Computed values

* an O vacancy with added 2 H near the interface of amorphous HfO2 on amorphous InGa3Zn2O8, 2.5 Å into the amorphous InGa3Zn2O8 from interface 1: HISS (remark: one site in one model; one charge is only metastable; includes a wider rearrangement of the stack; the same calculation in HSE06 missed its lab check) (+2/+1) charge transition level above the VBM of amorphous InGa3Zn2O8 4.98 eV
* Ga vacancy with added H near the interface of amorphous Al2O3 on amorphous InGa3Zn2O8, 2.2 Å into the amorphous InGa3Zn2O8 from interface 1: r2SCAN (remark: one site in one model; the glass itself may hold the carrier; the defect moves or rebonds away from this site; includes a wider rearrangement of the stack; the same calculation in HSE06 missed its lab check) (0/-2) charge transition level above the VBM of amorphous InGa3Zn2O8 0.55 eV